First-principles data

formula, symmetry, system, method, WF [eV]
Al3Tm2Si2 (001) surface, C2/m, a half-occupied layer of Al termination above Al and Tm, r2SCAN, 4.39
Mn3B, Cmcm, "(021) surface, ending in Mn over MnB", r2SCAN, 4.10